{"formula": "clean (100) surface of silicon with buckled dimers in a p(2×2) arrangement", "case": "one impact of a neutral 50 eV Ar atom, incident at 75° from the normal, on a line that passes 0.90 Å from Si at the top and 1.96 Å from Si 0.7 Å below the top, slab at 0 K", "xc": "r2SCAN+rVV10 on r2SCAN geometries", "remark": "not checked against measurements; one trajectory, not a mean; too near zero to tell its sign", "lasting energy change (of the relaxed slab and whatever left it, at rest, over the untouched slab and the free projectile) [eV]": -0.01}
{"formula": "(CH3)3SiN(CH3)2 adsorbed on bare Rh(111)", "case": "molecularly adsorbed at 1.01 per nm²", "xc": "r2SCAN+rVV10", "shortest bond from adsorbate N to surface Rh [Å]": 2.25, "largest change in Si-N bond length on adsorption [Å]": 0.094, "largest change in C-N bond length on adsorption [Å]": 0.032, "largest change in Si-C bond length on adsorption [Å]": -0.019}